DFT results

With DFT-r2SCAN, we obtain for an O atom (bonded to 2 In and 2 Zn; 3.43 Å from the defect) at an O vacancy (charge +2; the missing O was bonded to 2 In and 1 Zn; nearest metals In at 2.1 Å, Zn at 2.2 Å, In at 2.3 Å, Zn at 2.6 Å and Zn at 3.2 Å) in amorphous In-Zn oxide (In:Zn = 1:2) (remark: not checked against measurements; a learned potential made the glass; without the cell's charged background, about 0.2 eV higher per unit of positive charge; with the core hole its sign may differ) an initial-state O 1s binding energy relative to the average for oxygen in the defect-free film of 0.23 eV and an initial-state chemical shift of the O 1s XPS binding energy from the same atom's defect-free value of -0.02 eV.
Calculations on a Si vacancy with added 2 H near the interface of nitrided SiO2 on 4H-SiC(11-20) (2.2 Å into the 4H-SiC from interface 1) with DFT-HSE06 (remark: one site in one model; shallow levels aren't counted; the defect moves or rebonds away from this site; includes a wider rearrangement of the stack; a broken-symmetry spin state) yield a trap charge state in equilibrium with E_F at E_v of 4H-SiC of 2 e and a stable charge state for E_F at the 4H-SiC conduction band minimum of -2 e.
Calculations on one impact of a neutral 25 eV Xe atom on Si(100)-(2×1), with one Br on each dimer atom (incident along the normal, aimed at a point 0.1 Å from the highest Si atom, on a line that passes 0.77 Å from Br 2.1 Å above the top and 0.10 Å from Si at the top, slab at 0 K, at the moment of the greatest force on the projectile) with DFT-r2SCAN (remark: not checked against measurements; one trajectory, not a mean) yield a P.E. w.r.t. the resting slab and a non-interacting projectile of 9.86 eV.
With HISS, we obtain for a vacancy of B in BN (F-43m) (net spin 3 μB at charge 0 and 2 μB at charge -1) (remark: the carrier changes its orbital on the way; such barriers missed their lab check, and real ones can be far lower) a classical barrier for hole capture at charge state -1 (configuration-coordinate diagram) of 2.38 eV and an E_b (Marcus), hole capture, q = -1 of 1.72 eV.
Calculations on an In atom (bonded to 6 O; 3.60 Å from the defect) at an O vacancy holding one H (charge +1; as H on metal; the missing O was bonded to 4 Zn; nearest metals Zn at 1.9 Å, Zn at 2.0 Å, Zn at 2.0 Å, Zn at 2.6 Å and In at 3.0 Å) in amorphous ternary oxide containing indium and zinc in a mole ratio of 1 to 5 with LAK on r2SCAN geometries (remark: such values missed their lab check, which had only other elements; a learned potential made the glass) yield a C_Q (e²qQ/h) of ¹¹⁵In of -100 MHz.
With rev-vdW-DF2, we obtain for the elementary step CH3C(O)2CHC(O)O* + * → CH3C(O)2CHCO* + O* on Rh(100) a stretched C-O bond length in the TS geometry (bond breaking) of 2.01 angstrom, a transition-state imaginary-mode wavenumber with immobile slab atoms, sign dropped of 324 cm⁻¹, a total net Bader charge of the adsorbed species in the TS geometry of -1.65 e and a zero-point energy correction to the forward activation energy of -0.08 eV.
With r2SCAN+rVV10, we obtain for the band of the antisymmetric Hf-N stretch of N bonded to two C and Hf (mixed with the N-C stretch of CH2 bonded to C and N; one mode per cell) at the reacting site after the step Ge-H* + Hf(NEtMe)4 → Ge-Hf(NEtMe)3* + HNEtMe on Ge(100)-(2×1), with one H on each dimer atom (1.3 nm² cell) (remark: the product may have lower forms) a harmonic frequency of 517 cm⁻¹ and a harmonic wavenumber with deuterium substituted for hydrogen of 465 cm⁻¹.
With DFT-HSE06, we obtain for the vacancy–In complex (V_N–In_Ga) in wurtzite gallium(III) nitride (charge 0, spin 1/2, about Cs symmetry, nucleus: N with 4 Ga at 1.93 to 1.95 Å, 1.95 Å from the atom with the most spin) an a_iso(¹⁴N) of 36.8 MHz, an axial part b of the ¹⁴N hyperfine interaction (A∥ = a_iso + 2b) of 3.92 MHz, a quadrupolar coupling constant C_Q for nitrogen-14 of -0.12 MHz, an electric field gradient asymmetry parameter of 0.07, an atomic spin population (Voronoi partitioning) of 0.087 electrons and a spin-up minus spin-down s occupation in the atom's PAW sphere of 0.012 electrons.
With DFT-HSE06, we obtain for the S–Cu complex (S_O–Cu_Zn) in wurtzite zinc(II) oxide (charge +1, spin 1, about Cs symmetry, nucleus: O with 1 Cu at 1.88 Å and 3 Zn at 1.98 to 2.02 Å, 1.88 Å from the atom with the most spin, mean of 2 alike) an oxygen-17 hyperfine interaction tensor eigenvalue closest to zero of -1.10 MHz, a ¹⁷O A-tensor eigenvalue of intermediate magnitude of -9.24 MHz, a ¹⁷O HFC principal value A_ii (greatest in magnitude) of -32.9 MHz and a core-polarization contribution to the ¹⁷O isotropic hyperfine coupling constant of 11.2 MHz.
With LAK on r2SCAN geometries, we obtain for an O atom (of a hydroxyl; neighbours Ga at 1.92 Å (which has 5 O), Ga at 1.96 Å (3 O); H at 0.976 Å; 0.98 Å from the defect) at interstitial H (charge -1; as a hydroxyl; nearest metals Ga at 2.4 Å, Ga at 2.5 Å, Ga at 2.7 Å, Ga at 2.9 Å and Ga at 3.2 Å) in am-Ga2O3 (remark: such values missed their lab check; a learned potential made the glass; metals trap two of the electrons; includes a lasting rearrangement of the glass; the sign means little, as η is near 1) a ¹⁷O quadrupolar coupling constant C_Q of 6.17 MHz and a quadrupolar asymmetry parameter η_Q of 0.93.
With DFT-r2SCAN, we obtain for Ti at the Ga position in zinc-blende gallium antimonide (#216) (net spin 1 μB at charge 0 and 2 μB at charge -1) (remark: such energies were too low in their lab check) an optical ionization energy (vertical) for electron detrapping from charge -1 of 0.07 eV and a vertical transition energy for radiative hole capture, initial charge state -1 of 0.35 eV.
Calculations on an O atom (bonded to 3 Ga; 3.23 Å from the defect) at an O vacancy (charge +2; the missing O was bonded to 1 In and 2 Ga; nearest metals Ga at 2.2 Å, In at 2.3 Å, Ga at 2.7 Å, Ga at 2.9 Å and Ga at 3.3 Å) in amorphous ternary oxide containing indium and gallium in a mole ratio of 1 to 5 with LAK on r2SCAN geometries (remark: such values missed their lab check; a learned potential made the glass) yield a ¹⁷O quadrupolar coupling constant C_Q of 3.78 MHz.